DFT results

compound	symmetry	method	remark	formation energy referenced to the C2/m phases of RbAg2AuS2 and NaAg2AuS2 [meV atom⁻¹]
Ag4Au2NaRbS4	C2/m	AM05	doubtful: it includes the strain energy of another functional's geometry	5.135